Formula; Case; Theory; Remark; Result
methylated amorphous SiO2 (a model of SiOCH), with 2.8 Si-CH3 and 1.4 OH per nm²; reaction O-H* + SiH(NMe2)3 → O-Si(NMe2)3* + H2 (SiH(NMe2)3 = tris(dimethylamino)silane), 1.45 nm² cell; optB88-vdW//r²SCAN+rVV10; "r2SCAN+rVV10 missed its lab check on barriers; one patch of a glass that a learned potential made; the slab may have a lower form"; "activation barrier from the adsorbed state 1.78 eV; transition-state level, with the zero of energy at the separated reactants 0.71 eV"
Si0.5Ge0.5(100)-(2×1), with one F on each dimer atom; "etch step (*Ge)2GeF2 → the surface without it + GeF2(g) (GeF2 leaving; once the site has reacted with 1 F2), 1.22 nm² cell"; rev-vdW-DF2//r²SCAN+rVV10; "r2SCAN+rVV10 missed its lab check on barriers; one random arrangement of the alloy"; "activation barrier 0.90 eV; barrier for the reverse step, starting from an intermediate 0.60 eV; max_(i<j) (E_j − E_i) along the reaction path, including desorption 1.45 eV"
hydroxylated α-Al2O3(0001) with 15.3 bridging OH/nm²; reaction OH* + EtSH → SEt* + H2O (surface group's replacement), 1.37 nm² slab cell; RPBE//r²SCAN+rVV10; "not checked against measurements; a lower path may exist; the product isn't quite the equation's"; "activation energy from the adsorbed state 2.63 eV; ΔE‡ measured from the infinitely separated reactants 2.79 eV; E_a,rev (from adsorbed products) 1.13 eV; ΔE‡_overall, largest rise from any state to a subsequent one, desorption step included 2.79 eV"
H-terminated Si(100)-(2×1), one H per surface dimer atom; reaction SiH3(NSi2H6) → SiH3* + NSi2H6* (opening one of the surface's Si-Si bonds), lateral cell area: 1.18 nm²; rev-vdW-DF2//r²SCAN+rVV10; r2SCAN+rVV10 missed its lab check on barriers; "activation barrier from the adsorbed state 1.77 eV; transition-state level, with the zero of energy at the separated reactants 1.33 eV"
β-Si3N4(0001) with 6.0 NH2 and 6.0 NH per nm²; etch step (*N)2(*NH)SiH + HF(g) → (*N)2SiHF···*NH2 (HF adding across the Si-N back bond (to *NH)), 1.50 nm² cell; HSE06-D3(BJ)//r²SCAN+rVV10; "r2SCAN+rVV10 missed its lab check on barriers; a higher saddle may lie on the way"; "activation energy from the adsorbed state 1.20 eV; transition-state energy minus the sum of the isolated reactant energies 0.49 eV; energy barrier for the reverse reaction 0.39 eV"
bare Cu(111); reaction Mo(NMe2)4 → Mo(NMe2)3* + NMe2* (Mo(NMe2)4 = tetrakis(dimethylamido)molybdenum), 0.88 nm² cell; r²SCAN+rVV10; "this method missed its lab check on barriers; crowded by its periodic images; the saddle may be that of another motion"; "activation barrier from the adsorbed state 0.54 eV; transition-state level, with the zero of energy at the separated reactants -1.31 eV"
bare TiN(100); reaction MoO2Cl2 → MoO2Cl* + Cl*, 1.16 nm² cell; rev-vdW-DF2//r²SCAN+rVV10; r2SCAN+rVV10 missed its lab check on barriers; "activation barrier from the adsorbed state 0.90 eV; transition-state level, with the zero of energy at the separated reactants -3.25 eV"
non-crystalline HfO2 with 6.7 F atoms per square nanometre; ligand transfer F* + SiHCl(CH3)2 → Cl* + SiHF(CH3)2, which hands Cl to a top Hf atom (originally bonded to 5 F and 1 O), lateral cell area of 1.19 nm²; rev-vdW-DF2//r²SCAN+rVV10; "r2SCAN+rVV10 missed its lab check on barriers; a higher saddle may lie on the way; one patch of a glass that a learned potential made; the barrier may be largely the molecule's release from another site; the surface is metastable, as it has a lower form"; "activation energy from the adsorbed state 1.02 eV; relative energy of the transition state, with the separated reactants as zero 0.17 eV; reverse activation barrier relative to the adsorbed products 0.70 eV; max_(i<j) (E_j − E_i) along the reaction path, including desorption 1.02 eV"
H-passivated Ge(110); "reaction SiHCl3(g) + H* → SiHCl2* + HCl(g) (exchange with a surface group; the two bonds swap partners) at a surface Ge atom, 1.36 nm² slab cell"; HSE06-D3(BJ)//r²SCAN+rVV10; not checked against measurements; "activation energy from the adsorbed state 2.18 eV; ΔE‡ measured from the infinitely separated reactants 1.79 eV; E_a,rev (from adsorbed products) 1.65 eV; ΔE‡_overall, largest rise from any state to a subsequent one, desorption step included 2.18 eV"
silicon (amorphous, hydrogenated, 10 at.% H, cell formula H12Si108); reaction Si-Si + H2O → Si-OH + H-Si of one molecule with one Si-Si bond, at one representative 2.37 Å bond, attacked Si coordinated to 4 Si, leaving Si coordinated to 4 Si at 90°, 96° and 116° to that bond; rev-vdW-DF2 on r²SCAN+rVV10 geometries; "barely checked against measurements; a learned potential made the glass; probably about 0.2 eV too low, to judge by coupled cluster on molecules; the highest of 2 saddles; a higher saddle may lie on the way"; transition-state energy above the molecule's lowest state beside the bond 1.18 eV
hydroxylated rutile SnO2(110), with 4.7 terminal OH and 4.7 bridging OH per nm²; reaction O-H* + HfCl4 → O-HfCl3* + HCl (first ligand exchange), 1.29 nm² cell; rev-vdW-DF2//r²SCAN+rVV10; "r2SCAN+rVV10 missed its lab check on barriers; a higher saddle may lie on the way; a more strongly bound state lies off this path; sensitive to the slab's thickness"; "activation energy from the adsorbed state 0.61 eV; ΔE‡_overall, largest rise from any state to a subsequent one, desorption step included 0.80 eV"